With rev-vdW-DF2, we obtain for subsurface interstitial H under the Si-terminated TaSi2(10-12) surface (the most weakly bound atom of an adsorbed layer of 9.8 H atoms/nm² (10 per cell), with the others left on the surface, most stable site up to 2.15 Å deep) (remark: metastable, as a structure with another adatom moved lies lower) a vibrational frequency of H in the fixed host (lowest of three modes) of 578 cm⁻¹, a vibrational frequency of H in the fixed host (middle of three modes) of 1097 cm⁻¹ and a vibrational frequency of H in the fixed host (highest of three modes) of 1555 cm⁻¹.

With rev-vdW-DF2, we obtain for subsurface interstitial H under the Cu(100) surface (the most weakly bound atom of an adsorbed layer of 15.4 H atoms/nm² (9 per cell), with the others left on the surface, most stable site up to 2.15 Å deep) (remark: a host atom moved far off its site; metastable, as a structure with another adatom moved lies lower) a vibrational frequency of H in the fixed host (lowest of three modes) of 441 cm⁻¹, a vibrational frequency of H in the fixed host (middle of three modes) of 733 cm⁻¹ and a vibrational frequency of H in the fixed host (highest of three modes) of 771 cm⁻¹.

Calculations on the transition state for diffusion of H into the Si/Ti-terminated C54-TiSi2(131) surface (axes a < b < c, 1.4 H atoms/nm², between its most stable site on the surface and that up to 2.15 Å deep) with rev-vdW-DF2 yield a vibrational frequency of H in the fixed host (lower of two modes across the path) of 550 cm⁻¹ and a vibrational frequency of H in the fixed host (higher of two modes across the path) of 1457 cm⁻¹.

With rev-vdW-DF2, we obtain for Al-terminated γ-TiAl(110) slab with H in a subsurface interstitial position (indices of the four-atom cell, the most weakly bound atom of an adsorbed layer of 10.2 H atoms/nm² (7 per cell), with the others left on the surface, most stable site up to 2.15 Å deep) a vibrational frequency of H in the fixed host (lowest of three modes) of 294 cm⁻¹, a vibrational frequency of H in the fixed host (middle of three modes) of 1015 cm⁻¹ and a vibrational frequency of H in the fixed host (highest of three modes) of 1112 cm⁻¹.